KO2Yb (space group P63/mmc) by HSE06 → computed smallest direct gap 4.96 eV
(H3O)Ga(H5O2)F5·2H2O (space group Pc) by HSE06 → computed smallest direct gap 7.83 eV, computed band gap with SOC 7.75 eV